Computed values

At the HSE06 level, the point defect Co_Si in 4H-carborundum (space group P63mc) (4H polytype, charge -2, spin 3/2, on the hexagonal site of Si, about C3v symmetry, nucleus: Si with 4 C at 1.83 to 1.90 Å, 3.07 Å from the atom with the most spin, mean of 3 alike) shows a spin-up minus spin-down electron count in the atom's Voronoi cell of 0.014 electrons, a Ns↑ − Ns↓ in the atom's PAW sphere of 0.001 electrons, an integrated p spin density inside the atomic PAW sphere of 0.001 electrons and an integrated d spin density inside the atomic PAW sphere of 0.004 electrons.
According to RPBE//r2SCAN+rVV10, the reaction O-H* + InCl3 → O-InCl2* + HCl (first ligand exchange) on amorphous InGaZnO4 surface with 6.9 OH groups per square nanometer (cell area 1.16 nm²) (remark: not checked against measurements; one patch of a glass that a learned potential made) has an adsorption energy E_ads of the reactant (negative = exothermic) of -0.64 eV, a ΔE_rxn (separated reactants → separated products) of 0.07 eV, a ΔE from infinitely separated reactants to infinitely separated products for the best of the sites tested of -0.13 eV, an energy of the adsorbed products relative to the separated reactants, prior to desorption of 0.35 eV and a desorption energy E_des of the gaseous product of -0.28 eV.
According to r2SCAN ΔSCF on r2SCAN+rVV10 geometries, a C atom (in C7H9Ru; bonded to 2 H and 2 C) of the adsorbed product of the step O-H* + Ru(EtCp)(dmpd) → O-Ru(EtCp)* + Hdmpd (dmpd = 2,4-dimethylpentadienyl) on α-cristobalite SiO2(101) with 4.9 single silanols per nm² (coverage 0.61 per nm²) (remark: not checked against measurements; the product may have lower forms) has a core-level C 1s binding-energy shift (relative to C bonded to 2 H and 2 C in gaseous Ru(EtCp)(dmpd)) of 0.14 eV, an initial-state part of the C 1s shift (relative to C bonded to 2 H and 2 C in gaseous Ru(EtCp)(dmpd)) of 0.57 eV and a final-state (screening) part of the C 1s shift (relative to C bonded to 2 H and 2 C in gaseous Ru(EtCp)(dmpd)) of -0.43 eV.
At the harmonic transition-state theory on r2SCAN+rVV10//rev-vdW-DF2 level, the reaction SiHI2* → SiHI* + I* on Si-terminated hexagonal MoSi2(10-11) (remark: the same calculation in rev-vdW-DF2 missed its lab check on barriers; the surface itself rearranges) shows a log10 of the reverse rate constant in s⁻¹ at 300 °C, per site at unit coverages of 4.9.
At the r2SCAN+rVV10 level, Gd-substituted wurtzite GaN (16.7% cation-site substitution) ((0001) epitaxial film, biaxial strain of +3%, alloy modelled by one Ga40Gd8N48 SQS, spatially uniform P reversal passing through hexagonal BN-like layers) (remark: not checked against measurements) shows a polarization switching barrier of 337.5 meV per formula unit and a ΔE between final and initial polarization states, E_final − E_initial, with dopants kept on their original sites of 1.4 meV per formula unit.
According to r2SCAN+rVV10//rev-vdW-DF2, CH3CH2CH2CH2 adsorbed on the Ni/Si termination of NiSi(111) (remark: the same calculation in rev-vdW-DF2 missed its lab check) has an energy of formation from CH4(g) and H2(g) of 1.43 eV.
At the r2SCAN+rVV10 level, the reaction C4H9S* + H2 → BuSH + H* at a full inhibitor layer of butanethiol (bound by BuSH + OH* → C4H9S* + H2O; 3.0 per nm²) on hydroxylated monoclinic ZrO2(-111), with 4.5 bridging OH per nm² (1.33 nm² cell) (remark: the reference surface relaxed to a lower form; the surface rearranged as it relaxed) shows a qB(reacting S, TS) from Bader charge analysis of -0.15 e.
At the B2GP-PLYP-D3(BJ)//ωB97X-D3(BJ) level, gaseous WHF (name: fluorohydridotungsten) (remark: not checked against measurements) shows a vertical ionization potential of 8.44 eV and an ionization energy (adiabatic) of 8.24 eV.
According to r2SCAN+rVV10, Ta_3 on unpassivated Si(100) p(2×2) (buckled-dimer reconstruction) (lowest-energy isomer identified, without surface reaction) (remark: this method missed its lab check; may include a change of the surface itself; an atom lies within the surface; rests on an intact structure that is metastable against reacting with the surface; the flat form isn't level) has an energy per atom to break the cluster up completely into isolated adatoms on the surface of 0.11 eV and a dissociation energy for loss of one atom as an isolated adatom of 0.72 eV.
According to r2SCAN+rVV10//rev-vdW-DF2, the reaction MoO2I2* → MoO2I* + I* on Mo(110) (remark: this method puts whole depositions too far uphill; a bond is so stretched that an adsorbate may be little more than its pieces) has a surface reaction energy ΔE, each adsorbate in its own cell of -0.30 eV.
At the RPBE//rev-vdW-DF2 level, the reaction CF3C(O)2CHC(CF3)O* → hfac* + O* on Rh(111) (hfac: hexafluoroacetylacetonate) shows a forward barrier Ea,fwd, referenced to the adsorbed reactant of 0.39 eV.
At the transition-state theory on r2SCAN+rVV10 level, the reaction [C5H7O2]* + RuCp2 → C5H5* + [C5H7O2]Ru(C5H5) (RuCp2 = bis(cyclopentadienyl)ruthenium) at a full inhibitor layer of acetylacetone (enol) (bound by Hacac + NH2* → C5H7O2* + NH3; 3.4 per nm²) on amorphous Si3N4 with 4.3 NH2 and 4.3 NH per nm² (1.16 nm² cell, gas at 10 Pa) (remark: not checked against measurements; from a constrained structure, not a true saddle; its edge-sharing tetrahedra may be unusually reactive; one patch of a glass that a learned potential made; the final products' energy is unknown; the slab has a lower form; with estimated vibrations) shows a log10 of the net rate per site in s⁻¹ at 150 °C, ignoring competing reactions of -77.2, a log10 of the net rate per site in s⁻¹ at 250 °C, ignoring competing reactions of -62.5 and a log10 of the net rate per site in s⁻¹ at 350 °C, ignoring competing reactions of -52.6.